DFT results

ωB97M-V//ωB97X-D3(BJ) gives the gas-phase dissociation MoOCl(OH)⁻ → MoOCl⁻ + OH (remark: not checked against measurements; a ground state's spin is unsure) a dissociation energy at 0 K of 4.73 eV.
ωB97M-V//ωB97X-D3(BJ) predicts that the GaCl + I⁺ dissociation channel of isolated GaClI⁺ (remark: not checked against measurements) has a dissociation energy at 0 K of 3.34 eV.
ωB97M-V//ωB97X-D3(BJ) gives the gas-phase dissociation Mo(cod)(CO)2⁺ → Mo(cod)(CO) + CO⁺ (cod: 1,5-cyclooctadiene) (remark: not checked against measurements) a dissociation energy at 0 K of 9.79 eV.
ωB97M-V//ωB97X-D3(BJ) predicts that the NBr2 + H⁺ dissociation channel of isolated NHBr2⁺ (remark: not checked against measurements) has a dissociation energy at 0 K of 7.85 eV.
ωB97M-V//ωB97X-D3(BJ) gives the gas-phase dissociation Ni(CO)3(NMe3)⁻ (in loosely held pieces) → Ni(CO)2(NMe3)⁻ + CO (remark: not checked against measurements; the double hybrid and the other functionals disagree) a dissociation energy at 0 K of 1.54 eV.
ωB97M-V//ωB97X-D3(BJ) predicts that the gas-phase dissociation ReO2(OMe)⁻ → ReO(OMe)⁻ + O (remark: not checked against measurements) has a dissociation energy at 0 K of 6.84 eV.
ωB97M-V//ωB97X-D3(BJ) gives the fragmentation of gaseous AlClBr2⁺ to AlClBr⁺ and a neutral Br atom (remark: not checked against measurements) a dissociation energy at 0 K of 1.28 eV.
ωB97M-V//ωB97X-D3(BJ) gives the gas-phase dissociation InMe3(NHMe2)⁺ → InMe2(NHMe2) + CH3⁺ (remark: not checked against measurements) a dissociation energy at 0 K of 5.21 eV.
ωB97M-V//ωB97X-D3(BJ) predicts that the splitting of a free, rearranged TeO2F⁺ ion into neutral TeO2 and a singly charged fluorine cation (remark: not checked against measurements; unsure, as CCSD(T) disagrees) has a dissociation energy at 0 K of 10.10 eV.
ωB97M-V//ωB97X-D3(BJ) gives the gas-phase dissociation GaCl2(NEtMe)⁺ → GaCl(NEtMe)⁺ + Cl (remark: not checked against measurements) a dissociation energy at 0 K of 3.01 eV.
ωB97M-V//ωB97X-D3(BJ) gives gas-phase bond cleavage in PH(SiH3)⁻ yielding P(SiH3) + H⁻ (remark: not checked against measurements) a dissociation energy at 0 K of 4.36 eV.
ωB97M-V//ωB97X-D3(BJ) predicts that GeCl3(NH2)⁻(g) → GeCl3(g) + NH2⁻(g) (remark: not checked against measurements) has a dissociation energy at 0 K of 4.34 eV.
ωB97M-V//ωB97X-D3(BJ) predicts that the gas-phase dissociation B(allyl)Cl2⁻ → B(allyl)Cl + Cl⁻ (remark: not checked against measurements) has a dissociation energy at 0 K of 1.32 eV.
ωB97M-V//ωB97X-D3(BJ) gives the gas-phase dissociation RhH(chd)⁻ → Rh(chd)⁻ + H (chd: 1,3-cyclohexadiene) (remark: not checked against measurements) a dissociation energy at 0 K of 3.41 eV.
ωB97M-V//ωB97X-D3(BJ) predicts that the gas-phase reaction Mo(NH2)⁻ → Mo + NH2⁻ (remark: not checked against measurements) has a dissociation energy at 0 K of 2.69 eV.
ωB97M-V//ωB97X-D3(BJ) predicts that the gas-phase dissociation InMe3(C2H4)⁻ → InMe2(C2H4)⁻ + CH3 (remark: not checked against measurements) has a dissociation energy at 0 K of 2.16 eV.